compound	symmetry	system	method	remark	result	measured
CoPt2Ni2Si4	P3m1	-	BEEF-vdW	-	density of states within about 0.2 eV of the Fermi level 0.465 states/eV per atom	-
PtPdAgB	R3m	-	DFT (r2SCAN)	-	formation energy -0.16 eV per atom	-
(112̄0) TaNb₂WC₄ surface	R3m	4.7 Å thick layer	DFT (r2SCAN)	-	work function 4.22 eV	-
double perovskite Bi₂MnNiO₆	P2₁/c	Sb_Bi defect, 1 of 8 replaced	BEEF-vdW	doubtful: it includes the strain energy of another functional's geometry	substitution energy 0.43 eV	-
Rb₂KTlBr₄	P2/m	neutral V_Rb defect (site 1 of 2), supercell size: 32 atoms	DFT (r2SCAN)	-	net spin moment of the cell 1 μB; largest spin moment on one atom 0.127 μB	-
In₃Al₃N₅P	Cm	neutral V_N defect (site 1 of 5), supercell size: 36 atoms	hybrid DFT (HSE06)	doubtful	net spin moment of the cell 0.250 μB; largest spin moment on one atom 0.024 μB	-
MgNbGa₂	P4/mmm	neutral V_Mg defect, supercell size: 32 atoms, reference: pure elements	PET-OMat-S (machine-learned potential)	-	formation energy 0.56 eV	-
ordered Ge₀.₂₅Si₀.₇₅	Pmmn	-	hybrid DFT (HSE06)	-	calculated widest gap near the Fermi level 1.117 eV; calculated gap between filled and empty levels 1.117 eV	-
YCu₄Ga₈	C2/m	neutral V_Cu defect, supercell size: 26 atoms, reference: pure elements	MACE-MPA-0 (machine-learned potential)	-	formation energy 0.21 eV	-
Hf3RhS6	R-3	-	DFT-PBEsol	-	elastic constant C33 147.2 GPa; elastic constant C44 51.78 GPa; Poisson's ratio (Hill average) 0.236; longitudinal speed of sound in a polycrystal 4.510 km/s; transverse speed of sound in a polycrystal 2.651 km/s; elastic Debye temperature 330.5 K	-
CaMgAgAu₄	I4̄m2	-	hybrid DFT (HSE06)	-	formation energy -0.50 eV per atom	-
CaNbO4	P-1	-	DFT-PBEsol	-	shear modulus (Hill average) 38.86 GPa; Young's modulus (Hill average) 103.3 GPa; Poisson's ratio (Hill average) 0.329; longitudinal speed of sound in a polycrystal 6.251 km/s; transverse speed of sound in a polycrystal 3.157 km/s	-
Ba₂CuTeO₆	I4/mmm	Nb_Te defect, 1 of 4 replaced	TM	-	calculated widest gap near the Fermi level 1.295 eV; calculated gap between filled and empty levels 0.000 eV	-
Ga₇As₂Sb₅	I4̄m2	-	r²SCAN+rVV10	-	calculated widest gap near the Fermi level 0.454 eV; calculated gap between filled and empty levels 0.454 eV	-
ordered In₀.₅Ga₀.₅Sb	Pmn2₁	Hg_In defect (site 2 of 2), 1 of 8 replaced	OFR2	-	calculated gap between filled and empty levels 0.000 eV	-
vanadium(III) oxide chloride (VOCl)	Pmmn	sheet, 2 ML	rev-vdW-DF2	-	density of states within about 0.2 eV of the Fermi level 0.780 states/eV per atom; spin polarisation near the Fermi level 100 %; largest spin moment on one atom 1.872 μB	-
Ba₃InS₄Cl	I4/mcm	neutral V_In defect, supercell size: 36 atoms	r²SCAN+D4	-	net spin moment of the cell 1 μB; largest spin moment on one atom 0.427 μB	-
(001) Mn₂Pd₆Ag surface	C2/m	7.8 Å thick layer	DFT (r2SCAN)	not the ground state	calculated band gap 0.00 eV	-
SrMg₆Zn₄	P6̄m2	-	hybrid DFT (HSE06)	-	calculated band gap 0.00 eV	-
Rh₂Al₅	P6₃/mmc	Ti_Rh defect (12-fold site), 1 of 8 replaced	DFT (LDA)	doubtful: it includes the strain energy of another functional's geometry	substitution energy 2.69 eV	-
Si4C	C2	B substituting for C, 1 in 8	DFT (LDA)	-	calculated widest gap near the Fermi level 0.388 eV; calculated gap between filled and empty levels 0.000 eV	Si0.8C0.2 (alloy, amorphous): band gap 2.0 eV (film, plasma-deposited from SiH4 and C2H4)
Pt₅AlSi	P4/mmm	Zn_Al defect, 1 of 4 replaced	DFT-PBEsol	doubtful	substitution energy 1.70 eV	-
mitrofanovite Pt₃Te₄	-	-	WC	-	density of states within about 0.4 eV of the Fermi level 0.344 states/eV per atom	-
ZrOsFeSn	P4̄3m	-	AM05	doubtful: it includes the strain energy of another functional's geometry	formation energy -0.27 eV per atom	-